Computed values

At the BLYP level, β-tridymite SiO2 [P63/mmc] (+1.2% shear strain between [1-100] and [0001]) shows an electron band mass of 0.61 m_0. When SiO2 (amorphous) is measured, the electron mass is 0.5 m_e (film, tunnelling effective mass, thermally grown thin oxide, Fowler-Nordheim tunnelling).
According to r2SCAN, y-Y$_2$Si$_2$O$_7$ (-1% biaxial strain parallel to (010)) has an electron band mass of 0.49 m_0.
At the HSE06 level, NaLi$_2$Rh$_3$S$_6$ [R$\bar{3}$, rhombohedral] (remark: doubtful) shows an electron band mass of 0.56 m_0.
At the vdW-DF-cx level, C10H8BrN3O2 [P21/m] (-1% biaxial strain in the (001) plane) (remark: doubtful) shows an electron band mass of 8.55 m_0.
At the PBEsol level, CaPdO3 [P63mc] (remark: doubtful) shows an electron band mass of 3.38 m_0.
According to PBEsol, Li2Ba7Sn2P12O40 [P-1] has an electron band mass of 2.27 m_0.
According to HSE06+D3(BJ), C$_{18}$H$_{12}$N$_4$ [P$\bar{1}$, triclinic] (under 0.5 GPa) has an electron band mass of 1.19 m_0.
At the r²SCAN+rVV10 level, C$_{22}$H$_{24}$Se$_4$ [P$\bar{1}$, triclinic] (fixed C$_{22}$H$_{24}$S$_4$ cell) (remark: doubtful) shows an electron band mass of 6.26 m_0.